crystal  case  method  Cl–B distance to the 2 nearest B neighbors [Å]  chlorine–boron separation for the 3rd to 4th closest neighbouring boron atoms [Å]
cubic BAs  chlorine atom occupying an arsenic lattice site (Cl_{As}), charge +2  DFT-r2SCAN  2.18  2.44